Formula, Space group, lab value, Functional, Result
Bi2MgRuO6, P21/c, -, hybrid DFT (HSE06), electronic permittivity 6.37; refractive index 2.52; birefringence 0.175; reflectance below the gap 0.187; electronic polarisability 19.0 Å³ per formula unit
Pb2O(SeO4), C2/m, -, hybrid DFT (HSE06), electronic permittivity 3.90; refractive index 1.97; birefringence 0.094; reflectance below the gap 0.107; electronic polarisability 15.6 Å³ per formula unit
BaHo2PdO5, P4/mbm, -, hybrid DFT (HSE06), electronic permittivity 4.67; refractive index 2.16; birefringence 0.109; reflectance below the gap 0.135; electronic polarisability 16.1 Å³ per formula unit
tetragonal La5AgSe8, I-4, -, hybrid DFT (HSE06), electronic permittivity 8.16; refractive index 2.86; birefringence 0.020; reflectance below the gap 0.232; electronic polarisability 61.8 Å³ per formula unit
orthorhombic BaCuF5, Immm, -, DFT (r2SCAN), electronic permittivity 3.07; ionic permittivity 7.27; refractive index 1.75; birefringence 0.328; reflectance below the gap 0.075; electronic polarisability 9.36 Å³ per formula unit
monazite praseodymium phosphate, -, -, hybrid DFT (HSE06), electronic permittivity 3.17; refractive index 1.78; birefringence 0.065; reflectance below the gap 0.079; electronic polarisability 7.52 Å³ per formula unit
triclinic AsSO5, P-1, -, hybrid DFT (HSE06), electronic permittivity 3.70; refractive index 1.92; birefringence 0.271; reflectance below the gap 0.100; electronic polarisability 9.67 Å³ per formula unit
monoclinic zinc metaphosphate, Cc, ZnP2O6 (amorphous): refractive index = 1.526 (at 546.1 nm), DFT (r2SCAN), electronic permittivity 2.48; ionic permittivity 3.76; refractive index 1.58; birefringence 0.008; reflectance below the gap 0.050; electronic polarisability 9.41 Å³ per formula unit
monoclinic La2MoO6, C2/c, -, DFT (r2SCAN), electronic permittivity 4.37; ionic permittivity 14.6; refractive index 2.09; birefringence 0.072; reflectance below the gap 0.124; electronic polarisability 16.8 Å³ per formula unit
Ba3SiS5, Pnma, -, hybrid DFT (HSE06), electronic permittivity 4.66; refractive index 2.16; birefringence 0.023; reflectance below the gap 0.134; electronic polarisability 31.7 Å³ per formula unit
triclinic LaVN3, P1, -, hybrid DFT (HSE06), electronic permittivity 9.12; refractive index 3.02; birefringence 0.316; reflectance below the gap 0.253; electronic polarisability 11.2 Å³ per formula unit
rhombohedral SrBi2O4, R-3m, -, r2SCAN and r2SCAN+rVV10, electronic permittivity 4.51; ionic permittivity 5.90; refractive index 2.12; birefringence 0.227; reflectance below the gap 0.129; electronic polarisability 17.2 Å³ per formula unit
monoclinic GeAsP, P21, -, hybrid DFT (HSE06), electronic permittivity 11.3; refractive index 3.37; birefringence 0.265; reflectance below the gap 0.294; electronic polarisability 12.5 Å³ per formula unit
tetragonal Ca4AsNSe, I4mm, -, hybrid DFT (HSE06), electronic permittivity 6.19; refractive index 2.49; birefringence 0.086; reflectance below the gap 0.182; electronic polarisability 24.6 Å³ per formula unit
rhombohedral Ag3VSe3S, R3m, -, hybrid DFT (HSE06), electronic permittivity 5.38; refractive index 2.32; birefringence 0.030; reflectance below the gap 0.158; electronic polarisability 31.1 Å³ per formula unit
tetragonal tristrontium silicate, P4/ncc, "refractive index = 1.795 (at 589 nm, greatest principal value)", hybrid DFT (HSE06), electronic permittivity 3.10; refractive index 1.76; birefringence 0.007; reflectance below the gap 0.076; electronic polarisability 12.8 Å³ per formula unit